- H/O/TiN(111) with a full O layer on the next-layer N sites and an H:O ratio of 1:3, H sitting on O, reaction CoCp(CO)2 → Co(C5H5)(CO)* + CO (CoCp(CO)2 = dicarbonyl(cyclopentadienyl)cobalt), 0.93 nm² periodic slab model: optB88-vdW//r2SCAN+rVV10 (remark: r2SCAN+rVV10 missed its lab check on barriers; a lower path may exist; a structure isn't fully relaxed) E$_{a}$ from the adsorbed state 1.90 eV, transition-state energy referenced to the reactants at infinite separation 0.87 eV